* cubic Fr2RbScF6 (Fm-3m), Zr_Sc center, 1 in 4: DD-r²SCANH theoretical largest E_g near the Fermi energy 8.356 eV, theoretical energy gap between occupied and unoccupied states 2.708 eV, total magnetization of the cell 1 μB, maximum local spin moment 0.774 μB
* orthorhombic Ti5Te (Cmmm), (100)-oriented surface, 6.0 Å film: PBEsol+DMFT largest persistent d-electron local moment in the paramagnet 0.431 μB, largest equal-time local magnetic moment of any d shell 1.764 μB, quasiparticle mass renormalization 1.344